- hexagonal SiSn [P-6m2]: MACE-MPA-0 (machine-learned potential) second-order elastic constant C44 18.63 GPa